FrLuTe2 (space group P63/mmc) by PET-MAD-S 1.6 (machine-learned potential) → wavenumber of the lowest-lying optical phonon at the Brillouin zone centre (negative if imaginary) 21.68 cm-1
B2 TiRu, -1.5% uniaxial strain along [111] by LDA → wavenumber of the lowest-lying optical phonon at the Brillouin zone centre (negative if imaginary) 232.5 cm-1
yttrium dialuminide (YAl2) (space group P6/mmm), +2% biaxial strain in the (0001) plane by LDA → wavenumber of the lowest-lying optical phonon at the Brillouin zone centre (negative if imaginary) 158.1 cm-1
SiGeO4 (space group P1), -0.5% biaxial strain in the (100) plane by PBEsol → wavenumber of the lowest-lying optical phonon at the Brillouin zone centre (negative if imaginary) 62.18 cm-1, average electronic part of the relative permittivity 2.814, n_∞ (orientational average) 1.678
ScTiAl4 (space group F-43m) by HSE06 → wavenumber of the lowest-lying optical phonon at the Brillouin zone centre (negative if imaginary) 144.5 cm-1
WNb2Al9 (space group Fmmm) by PET-MAD-S 1.6 (machine-learned potential) → wavenumber of the lowest-lying optical phonon at the Brillouin zone centre (negative if imaginary) 96.56 cm-1
WNbC2 (space group R3m) by PBEsol → wavenumber of the lowest-lying optical phonon at the Brillouin zone centre (negative if imaginary) 166.4 cm-1
Rb2SrCd2S4 (space group C2/m) by r2SCAN+D3(BJ) → wavenumber of the lowest-lying optical phonon at the Brillouin zone centre (negative if imaginary) 50.35 cm-1, average electronic part of the relative permittivity 4.119, n_∞ (orientational average) 2.030